First-principles data

1. substitutionally Mo-doped MgZnO₂ (Pmc21), Mo_Zn on 3.12% of the Zn sites, 6.6×10²⁰ cm⁻³, ordered alloy, periodic array of neutral dopants, at the undoped r2SCAN lattice, site symmetry 1, no spin-orbit coupling: LAK on r2SCAN geometries (remark: not checked against measurements; another form is close in energy, and other methods may prefer it) minority-channel Mo d-level centroid in the conduction band, E − E_VBM 4.86 eV, bottom of the minority-spin Mo d level in the conduction band above the valence band edge 4.44 eV, upper edge of the minority-spin molybdenum d level in the conduction band above the valence-band maximum 5.79 eV, occupation of the minority-spin Mo d state in the CB 0.0 %, percentage of the minority-spin Mo d level in the conduction band residing on the Mo atom 62 %
2. In₂O₃ (cubic, Ia-3) with a substitutional Mo content of 4.8×10²⁰/cm³ (1.56% of In lattice sites), dopants: neutral and periodic, site neighbors: 6 O, lattice: undoped r2SCAN, site symmetry: -3, SOC: off: r2SCAN (remark: not checked against measurements; another form is close in energy, and other methods may prefer it; dopant states pin the Fermi level, so the carrier count is an estimate) minority-channel Mo d-level centroid in the conduction band, E − E_VBM 4.57 eV, bottom of the minority-spin Mo d level in the conduction band above the valence band edge 4.43 eV, upper edge of the minority-spin molybdenum d level in the conduction band above the valence-band maximum 4.66 eV, occupation of the minority-spin Mo d state in the CB 0.0 %, percentage of the minority-spin Mo d level in the conduction band residing on the Mo atom 55 %